cubic CdMg3Te4 in No. 215, substitutional manganese impurity at the magnesium site, an ordered alloy; r2SCAN+rVV10; Bader charge of the Mn atom (defect charge +1) 0.99 e; Bader charge of the Mn atom (defect charge 0) 1.00 e